Relaxed structures from a DFT study of the aqueous equilibrium [Ir(H2O)6]³⁺ + SO4²⁻ ⇌ [Ir(SO4)(H2O)5]⁺ + H2O; ligand, in any protonation state: sulfate

They can include metastable forms and fragments. Learned potentials proposed many of the starting structures.

A dissolved species (10 H, 1 Ir, 9 O and 1 S atoms, charge +1, singlet), relaxed in B3LYP-D4 in a continuum of water:
21
pbc="F F F"
Ir -0.372 -0.008 -0.336
O -0.078 -0.515 1.619
S 1.293 -0.256 2.301
O 1.549 1.202 2.214
O 1.171 -0.726 3.668
O 2.31 -1.003 1.523
O 1.39 -0.91 -0.902
O 0.512 1.832 -0.074
O -1.334 -1.834 -0.531
O -0.734 0.488 -2.33
O -2.179 0.843 0.209
H 1.942 -1.018 -0.065
H 1.913 -0.371 -1.523
H 1.157 2.049 -0.771
H 1.017 1.792 0.799
H -0.723 -2.592 -0.47
H -1.8 -1.937 -1.382
H -1.545 1.015 -2.454
H -0.832 -0.29 -2.91
H -2.1 1.797 0.402
H -2.556 0.441 1.013

A dissolved species (10 H, 1 Ir, 9 O and 1 S atoms, charge +1, singlet), relaxed in B3LYP-D4 in a continuum of water:
21
pbc="F F F"
Ir 0.422 -0.234 0.08
O -0.284 1.198 -1.191
S -1.756 1.681 -1.089
O -1.932 2.696 -2.111
O -2.616 0.493 -1.303
O -1.942 2.21 0.284
O -1.241 -1.412 -0.209
O 1.199 -1.69 1.357
O 2.108 0.954 0.28
O -0.39 0.711 1.719
O 1.304 -1.156 -1.551
H -1.614 -1.758 0.622
H -1.946 -0.826 -0.631
H 1.948 -1.37 1.894
H 1.526 -2.481 0.891
H 2.047 1.577 1.028
H 2.926 0.443 0.424
H -0.843 0.098 2.325
H -1.085 1.353 1.367
H 0.797 -1.929 -1.863
H 1.374 -0.56 -2.321

A dissolved species (10 H, 1 Ir, 9 O and 1 S atoms, charge +1, singlet), relaxed in B3LYP-D4 in a continuum of water:
21
pbc="F F F"
Ir 0.282 0.268 0.291
O -1.362 -0.926 0.483
S -1.96 -1.641 -0.758
O -0.887 -2.494 -1.324
O -2.34 -0.583 -1.725
O -3.099 -2.408 -0.288
O 0.99 -0.653 2.006
O 1.272 -1.155 -0.819
O 1.961 1.499 0.153
O -0.492 1.198 -1.373
O -0.68 1.673 1.47
H 1.629 -1.366 1.816
H 1.442 -0.045 2.619
H 1.722 -0.783 -1.598
H 0.57 -1.797 -1.157
H 1.803 2.408 0.468
H 2.723 1.17 0.664
H -1.255 0.623 -1.703
H 0.15 1.269 -2.102
H -1.006 2.436 0.956
H -1.464 1.306 1.92

A dissolved species (10 H, 1 Ir, 9 O and 1 S atoms, charge +1, singlet), relaxed in B3LYP-D4 in a continuum of water:
21
pbc="F F F"
Ir -0.159 0.511 -0.131
O -0.935 -1.07 0.894
S -0.175 -2.426 0.932
O 1.152 -2.157 1.535
O -0.984 -3.331 1.726
O -0.021 -2.872 -0.473
O 0.503 2.225 -1.125
O 0.254 -0.646 -1.784
O 1.719 0.218 0.66
O -0.651 1.676 1.508
O -2.051 0.818 -0.92
H 0.22 -1.606 -1.475
H -2.485 1.616 -0.567
H 2.421 0.234 -0.015
H 1.447 2.422 -0.983
H 0.103 2.195 1.845
H -2.655 0.078 -0.722
H 1.719 -0.707 1.061
H -0.955 1.131 2.258
H 1.15 -0.492 -2.133
H 0.383 2.184 -2.091

A dissolved species (10 H, 1 Ir, 9 O and 1 S atoms, charge +1, singlet), relaxed in B3LYP-D4 in a continuum of water:
21
pbc="F F F"
Ir -0.186 0.465 -0.03
O -0.932 -1.112 1.032
S -0.211 -2.485 1.011
O 1.161 -2.26 1.526
O -0.989 -3.376 1.852
O -0.162 -2.927 -0.403
O 0.449 2.165 -1.058
O 0.069 -0.7 -1.706
O 1.727 0.108 0.64
O -0.53 1.615 1.661
O -2.141 0.827 -0.617
H 0.038 -1.662 -1.4
H -2.44 0.226 -1.324
H 2.39 0.124 -0.073
H 1.333 2.478 -0.789
H -0.639 2.564 1.462
H -2.283 1.73 -0.958
H 1.73 -0.825 1.027
H 0.195 1.561 2.31
H 0.93 -0.564 -2.141
H 0.491 2.049 -2.024

A dissolved species with 12 outer waters (34 H, 1 Ir, 21 O and 1 S atoms, charge +1, singlet), relaxed in B3LYP-D4 in a continuum of water:
57
pbc="F F F"
Ir 0.38 -0.265 -0.347
O -0.49 -2.052 0.127
S 0.15 -3.413 -0.195
O 1.465 -3.469 0.478
O -0.787 -4.411 0.326
O 0.313 -3.504 -1.661
O 1.116 1.631 -0.779
O 0.821 -0.948 -2.238
O 2.17 -0.91 0.449
O -0.116 0.399 1.553
O -1.448 0.391 -1.07
H 0.742 -1.937 -2.242
H -1.643 1.266 -0.657
H 2.997 -0.612 -0.029
H 1.96 1.899 -0.308
H -0.659 1.207 1.506
H -2.221 -0.229 -0.83
H 2.155 -1.903 0.488
H -0.658 -0.273 2.101
H 1.74 -0.69 -2.579
H 1.248 1.818 -1.757
O -4.94 -4.518 2.527
H -5.804 -4.339 2.121
H -5.081 -4.364 3.475
O -1.18 2.851 0.209
H -1.62 3.602 -0.217
H -0.311 2.754 -0.237
O 1.932 1.965 2.83
H 1.279 2.707 2.829
H 1.394 1.214 2.511
O 3.085 -0.058 -3.153
H 3.619 0.088 -2.339
H 2.676 0.81 -3.356
O -1.451 -1.263 3.003
H -2.037 -0.809 3.627
H -2.034 -1.88 2.487
O -1.126 1.099 -3.804
H -1.823 1.736 -4.025
H -1.322 0.814 -2.885
O -2.926 -2.963 1.473
H -3.644 -3.524 1.851
H -2.252 -3.573 1.102
O -3.441 -1.171 -0.524
H -4.238 -0.675 -0.282
H -3.293 -1.817 0.215
O 3.284 2.353 0.558
H 2.88 2.26 1.468
H 3.541 3.283 0.462
O 1.346 2.102 -3.366
H 1.422 3.035 -3.617
H 0.437 1.808 -3.644
O -0.026 3.91 2.587
H -0.516 3.567 1.808
H -0.67 3.902 3.312
O 4.291 0.181 -0.685
H 4.138 1.038 -0.217
H 5.178 -0.121 -0.438
